Simulation summary

With r2SCAN+rVV10, we obtain for a free-standing (011) slab of monoclinic (P21/c) HfO2 with 8 cation layers (1 O adsorbed as peroxide per 37 Å² cell on each surface) (remark: not checked against measurements) a surface energy (mean of both faces, relative to the crystal and free O2 at 0 K) of 2.0 J/m², an energy relative to the bulk monoclinic (P21/c) phase and free O2 at 0 K of 582.7 meV per cation, an energy change from the bare film (per O added as a peroxide, taking up O2, negative if favorable) of 0.046 eV, a magnitude of the difference between its faces' vacuum levels of 0.00 eV and a change in ionisation energy from the bare film (from the bulk band edge, mean of both faces) of 1.33 eV. Calculations on the (1 1 -2 11) surface of Ru (P63/mmc) (unreconstructed, vicinal to (0001)) with RPBE on rescaled PBEsol geometries (remark: not checked against measurements) yield a surface energy of 2.7 J/m². Calculations on a free-standing (-101) slab of monoclinic (P21/c) ZrO2 with 8 cation layers (biaxial strain ε = -3%, bare surfaces) with r2SCAN on r2SCAN+rVV10 geometries (remark: not checked against measurements) yield a surface energy (mean of both faces, relative to the equally strained crystal) of 1.4 J/m², an energy relative to the bulk monoclinic (P21/c) phase without strain of 430.6 meV per cation, an energy of the equally strained crystal that it was cut from relative to the bulk monoclinic (P21/c) phase without strain of 67.0 meV per cation and a magnitude of the difference between its faces' vacuum levels of 0.00 eV. With one-shot HSE06 on r2SCAN+rVV10 orbitals and geometries, we obtain for a free-standing (011) slab of monoclinic (P21/c) Hf0.5Zr0.5O2 with 5 cation layers (Hf and Zr ordered on alternating planes, unpassivated) (remark: not checked against measurements) a surface energy (mean of both faces) of 1.7 J/m² and an energy relative to the bulk monoclinic (P21/c) phase of 789.6 meV per cation. Calculations on a free-standing (001) film of 6 cation layers cut from brookite (Pbca) TiO2 (indexed on a 9.2 × 5.4 × 5.1 Å cell, at +2% biaxial strain, bare) with one-shot HSE06 on r2SCAN+rVV10 orbitals and geometries (remark: not checked against measurements) yield a surface energy (mean of both faces, relative to the equally strained crystal) of 0.8 J/m². Calculations on the (111) surface of hafnium silicide (HfSi) (Pnma, No. 62) (outer planes as cut: Si/Hf/Si/Hf at depths of 0.0/0.7/0.8/1.1 Å, axes: 6.9 × 3.8 × 5.2 Å) with r2SCAN+rVV10//rev-vdW-DF2 (remark: not checked against measurements) yield a surface energy of 2.2 J/m². With PBEsol on r2SCAN+rVV10 geometries, we obtain for a substrate-free alpha-Al2O3 film (R-3c corundum) with (11-20) orientation and 6 layers of cations (planes indexed using lattice constants 4.8, 4.8, 13.0 Å, surface oxygen replaced by NH, 2 on each face of the 36 Å² cell) (remark: not checked against measurements) a surface energy (mean of both faces, relative to the crystal and free NH3 and H2O at 0 K) of 2.8 J/m², an energy relative to the bulk α (corundum, R-3c) phase and free NH3 and H2O at 0 K of 516.3 meV per cation and an energy change from the bare film (per O replaced by NH, taking up NH3 and giving off H2O, negative if favorable) of 0.706 eV. Calculations on intermetallic Al3Ti (100) (I4/mmm, No. 139) (axes: 3.8 × 3.8 × 8.6 Å) with optB88-vdW//rev-vdW-DF2 (remark: not checked against measurements) yield a surface energy of 1.8 J/m². Calculations on a free-standing (110)-cut membrane of rutile-structured SnO2 (P42/mnm) comprising 4 cationic layers (2×1 slab, 2 NH replacing as many O per surface per 43 Å² cell) with LDA on r2SCAN+rVV10 geometries (remark: not checked against measurements) yield a surface energy (mean of both faces, relative to the crystal and free NH3 and H2O at 0 K) of 1.4 J/m², an energy relative to the bulk rutile (P42/mnm) phase and free NH3 and H2O at 0 K of 486.0 meV per cation and an energy change from the bare film (per O replaced by NH, taking up NH3 and giving off H2O, negative if favorable) of 0.139 eV. With optB88-vdW//rev-vdW-DF2, we obtain for the (101) surface of Ni2Si (Pnma) (outer planes as cut: Ni/Ni/Ni/Si at depths of 0.0/0.1/0.4/0.7 Å, axes: 5.0 × 3.7 × 7.0 Å) (remark: not checked against measurements) a surface energy (at mid-range chemical potentials) of 2.4 J/m². Calculations on the (211) surface of molybdenum silicide (Mo3Si) (Pm-3n, No. 223) (outer planes as cut: Mo2/Mo2Si2/Mo2/Mo2 at depths of 0.0/0.5/1.0/2.0 Å) with rev-vdW-DF2 (remark: not checked against measurements) yield a surface energy of 2.9 J/m². With r2SCAN+rVV10 on rescaled PBEsol geometries, we obtain for intermetallic RuAl (301) (Pm-3m, No. 221) (unreconstructed, vicinal to Al-ended (100), lowest-energy edge termination in PBEsol at midway chemical potentials, whose least coordinated atom is Al with 6 neighbours, with 0.5 more Al atoms per period than the crystal and its terraces would have) (remark: not checked against measurements) a surface energy (chemical potentials midway between the pure elements' limits) of 2.0 J/m². Calculations on a free-standing (100) film of 8 cation layers cut from rock salt (Fm-3m) MgO (at -2% biaxial strain, bare) with one-shot HSE06 on r2SCAN+rVV10 orbitals and geometries (remark: not checked against measurements) yield a surface energy (mean of both faces, relative to the equally strained crystal) of 0.9 J/m², an energy relative to the bulk rock salt (Fm-3m) phase without strain of 138.2 meV per cation and an energy of the equally strained crystal that it was cut from relative to the bulk rock salt (Fm-3m) phase without strain of 23.0 meV per cation. Calculations on an unsupported (001) nanosheet of 5 cation layers taken from the Pbcn polymorph of GeO2 (isostructural with α-PbO2) (bare slab, Miller indices for a 4.3 × 5.3 × 4.8 Å cell) with r2SCAN on r2SCAN+rVV10 geometries (remark: not checked against measurements) yield a surface energy (mean of both faces) of 1.4 J/m², an energy relative to the bulk rutile (P42/mnm) phase of 512.9 meV per cation, an energy of the crystal that it was cut from relative to the bulk rutile (P42/mnm) phase of 108.8 meV per cation and a magnitude of the difference between its faces' vacuum levels of 0.00 eV. With one-shot HSE06 on r2SCAN+rVV10 orbitals and geometries, we obtain for a free-standing (11-20) film of 3 cation layers cut from wurtzite (P63mc) AlN (bare) (remark: not checked against measurements) a surface energy (mean of both faces) of 2.5 J/m² and an energy relative to the bulk wurtzite (P63mc) phase of 1412.1 meV per cation. With rev-vdW-DF2, we obtain for the (201) surface of TiSi (Pnma) (outer planes as cut: Si/Si/TiSi/Ti at depths of 0.0/0.3/0.9/1.5 Å, axes: 6.5 × 3.6 × 5.0 Å) (remark: not checked against measurements) a surface energy (at mid-range chemical potentials) of 2.4 J/m², a surface energy (Si-poor limit) of 2.5 J/m² and a surface energy (Si-rich limit) of 2.3 J/m². With DFT-PBEsol, we obtain for the (335) surface of titanium nitride (TiN) (Fm-3m, No. 225) (unreconstructed, vicinal to N-terminated (111), most stable step-edge termination (PBEsol, mid-range chemical potentials), lowest-coordinated atom 3-fold N, deficit of 0.33 N atoms per period relative to bulk plus terraces) (remark: not checked against measurements) a surface energy (chemical potentials midway between the pure elements' limits) of 3.2 J/m². With optB88-vdW//rev-vdW-DF2, we obtain for the (101) surface of iridium silicide (IrSi) (Pnma, No. 62) (outer planes as cut: Si/Si/Si/Ir2 at depths of 0.0/1.0/1.5/1.7 Å, axes: 5.6 × 3.3 × 6.3 Å) (remark: not checked against measurements) a surface energy (at mid-range chemical potentials) of 2.3 J/m². Calculations on an unsupported 2-cation-layer slab model of the (100) surface of cubic fluorite CeO2 (Fm-3m) (bare surfaces) with r2SCAN+rVV10 (remark: not checked against measurements; it may have no barrier to the lower form; only metastable) yield a surface energy (mean of both faces) of 2.0 J/m², an energy relative to the bulk cubic (fluorite, Fm-3m) phase of 1811.9 meV per cation, an energy above the lowest structure found for this film of 235 meV per cation and a magnitude of the difference between its faces' vacuum levels of 0.04 eV.